Calculated properties

[GGA-PBEsol] Cu4Ca3Si2 in C2/m, (010) slab, film thickness 4.0 Å: density of states within about 0.2 eV of the Fermi level = 0.591 states/eV per atom
[r²SCAN] Pt2Mg5 in C2/c, (001) slab, film thickness 7.5 Å: density of states within about 0.2 eV of the Fermi level = 0.386 states/eV per atom